{"compound": "Ru substituting for Al at the Σ5 (310)[001] symmetric tilt grain boundary in θ-CuAl2", "system": "substituting for Al 1.5 Å from the boundary plane, one solute atom per 0.91 nm²", "method": "r²SCAN", "remark": "not checked against measurements", "segregation energy relative to a substitutional site in bulk CuAl2 (negative = favorable segregation) [eV]": -0.33}
{"compound": "amorphous Ga-Zn oxide (Ga:Zn = 5:1)", "system": "Zn atom (neighbours O at 1.88, 1.89 and 2.03 Å; nearest metal Ga at 3.02 Å; 3.93 Å from the defect) at an O vacancy (charge +1; the missing O was bonded to 3 Ga; nearest metals Ga at 1.6 Å, Ga at 1.7 Å, Ga at 2.6 Å, Ga at 3.3 Å and Ga at 3.4 Å)", "method": "LAK on r2SCAN geometries", "remark": "not checked against measurements; a learned potential made the glass; the structure isn't a minimum in HSE06; the isotropic part lacks core polarization; this form is never the stable one in HSE06", "isotropic HFCC of ⁶⁷Zn [MHz]": -5.3, "principal ⁶⁷Zn HFCC (smallest in magnitude) [MHz]": -4.6, "intermediate-magnitude ⁶⁷Zn A-tensor principal component [MHz]": -5.0, "principal value of A(⁶⁷Zn) with the largest magnitude [MHz]": -6.3}
{"compound": "Ir(CH2CHCH2)(CO) adsorbate on Ir(211)", "method": "RPBE//rev-vdW-DF2", "remark": "the same calculation in rev-vdW-DF2 missed its lab check", "energy of formation from Ir(s), CH4(g), H2O(g) and H2(g) [eV]": 3.43}
{"compound": "β-Si3N4", "space_group": "P63/m", "system": "Si on N's site next to interstitial O, charge 0, spin 1/2, on the N site with 3 Si at a mean 1.74 Å, about C1 symmetry, nucleus: O with 2 Si at 1.63 to 1.65 Å, part of the defect, 2.8 Å from the atom with the most spin", "method": "HSE", "remark": "this charge is never the stable one", "net p-electron spin within the atom's projector augmented-wave sphere [electrons]": 0.027}
{"compound": "interstitial C at the asymmetric 52.2° grain boundary (3 -4 0)/(2 -11 10) (Σ75) in CsCl-type RuAl", "system": "site ranked 2 of 125 from the most stable by a learned potential, 0.75 solute atoms per nm²", "method": "PBEsol + Landauer transport", "remark": "the same calculation in r2SCAN missed its lab check on pure metals' clean boundaries", "excess specific resistance relative to the clean boundary [fΩ m²]": 0.106, "area-specific resistance [fΩ m²]": 1.39, "R̄ (incident from (3 -4 0) grain) [%]": 65.3, "R̄ (incident from (2 -11 10) grain) [%]": 65.5, "areal Landauer conductance [×10¹⁵ S/m²]": 0.4721}
{"compound": "I⁺ + Be + 2e⁻ channel in the electron ionization of gas-phase BeI", "method": "B2GP-PLYP-D3(BJ)//ωB97X-D3(BJ)", "remark": "not checked against measurements", "reaction threshold energy from thermochemistry at 0 K [eV]": 12.65}
{"compound": "neutral B atom interacting with a neutral K atom in vacuum", "system": "zero of energy at infinitely separated atoms, lowest electronic state obtained", "method": "scalar-relativistic PBE0", "remark": "not checked against measurements", "pair interaction energy at an interatomic distance of 1.3 Å [eV]": 8.476, "pair interaction energy at an interatomic distance of 1.4 Å [eV]": 5.996, "pair interaction energy at an interatomic distance of 1.5 Å [eV]": 4.268, "pair interaction energy at an interatomic distance of 1.6 Å [eV]": 2.981, "pair interaction energy at an interatomic distance of 1.8 Å [eV]": 1.195, "pair interaction energy at an interatomic distance of 2 Å [eV]": 0.110}
{"compound": "cubic titanium(III) nitride", "space_group": "Fm-3m", "system": "pulled along [111] under a steady isostatic pressure of 8 GPa, otherwise free to deform, stress and strain zeroed after pressurization", "method": "GGA-PBEsol", "true tensile stress at 15% strain [GPa]": 62.4, "true tensile stress at 17.5% strain [GPa]": 71.2}